Calculated properties

1. amorphous SiO2 with 4.1 OH per nm², B2H6 adsorbed, 1.45 nm² cell, gas at 10 Pa: transition-state theory on rev-vdW-DF2//r2SCAN+rVV10 (remark: not checked against measurements; one patch of a glass that a learned potential made; the slab has a lower form) log10 of the equilibrium fractional coverage by the intact molecule, ignoring reactions (250 °C) -7.2
2. amorphous Al2O3 with 7.2 OH/nm², WCl5 adsorbed on a full inhibitor layer of acetylacetone (enol) (bound by Hacac + OH* → C5H7O2* + H2O; 3.6 per nm²), 1.11 nm² cell, gas at 10 Pa: transition-state theory on rev-vdW-DF2//r2SCAN+rVV10 (remark: not checked against measurements; one patch of a glass that a learned potential made; the slab has a lower form; with estimated vibrations) log10 of the equilibrium fractional coverage by the intact molecule, ignoring reactions (400 °C) -8.7
3. clean W(110) surface, methoxo(methyl)bis(methylcyclopentadienyl)hafnium adsorbed on a full inhibitor layer of acetylacetone (enol) (bound by Hacac → C5H7O2* + ½ H2; 2.7 per nm²), 1.48 nm² cell, gas at 10 Pa: transition-state theory on optB88-vdW//r2SCAN+rVV10 (remark: not checked against measurements; with estimated vibrations) log10 of the equilibrium fractional coverage by the intact molecule, ignoring reactions (250 °C) -6.3
4. amorphous Si3N4 with 4.3 NH2 and 4.3 NH per nm², HfCl4 adsorbed on a full inhibitor layer of benzoic acid (bound by PhCOOH + NH2* → C7H5O2* + NH3; 4.3 per nm²), 1.16 nm² cell, gas at 10 Pa: transition-state theory on HSE06-D3(BJ)//r2SCAN+rVV10 (remark: not checked against measurements; one patch of a glass that a learned potential made; the slab has a lower form; with estimated vibrations) log10 of the equilibrium fractional coverage by the intact molecule, ignoring reactions (250 °C) -8.6
5. clean Ru(0001) surface, tricarbonyl(trimethylenemethane)ruthenium adsorbed on a full inhibitor layer of hexanethiol (bound by HexSH → C6H13S* + ½ H2; 5.7 per nm²), less one molecule per cell,, 1.57 nm² cell, gas at 10 Pa: transition-state theory on r2SCAN+rVV10 (remark: not checked against measurements; with estimated vibrations) log10 of the equilibrium fractional coverage by the intact molecule, ignoring reactions (250 °C) -8.8
6. clean Cu(111) surface, HfCl4 adsorbed on a full inhibitor layer of benzenethiol (bound by PhSH → C6H5S* + ½ H2; 5.4 per nm²), less one molecule per cell,, 1.48 nm² cell, gas at 10 Pa: transition-state theory on r2SCAN+rVV10 (remark: not checked against measurements; with estimated vibrations) log10 of the equilibrium fractional coverage by the intact molecule, ignoring reactions (250 °C) -10.2
7. amorphous HfO2 with 6.7 OH per nm², tetrakis(tert-butoxo)hafnium adsorbed on a full inhibitor layer of bis(dimethylamino)dimethylsilane (bound by SiMe2(NMe2)2 + H* → SiC4H12N* + C2H7N; 1.7 per nm²), less one molecule per cell,, 1.19 nm² cell, gas at 10 Pa: transition-state theory on ωB97M-V//r2SCAN+rVV10 (remark: not checked against measurements; crowded by its periodic images; one patch of a glass that a learned potential made; with estimated vibrations) log10 of the equilibrium fractional coverage by the intact molecule, ignoring reactions (250 °C) -2.2
8. TiN (100), bare, (1-ethyl-1,4-cyclohexadiene)(ethylbenzene)ruthenium adsorbed, 1.16 nm² cell, gas at 10 Pa: transition-state theory on r2SCAN+rVV10 (remark: not checked against measurements; a lower, reacted state exists; crowded by its periodic images) log10 of the equilibrium fractional coverage by the intact molecule, ignoring reactions (250 °C) -2.8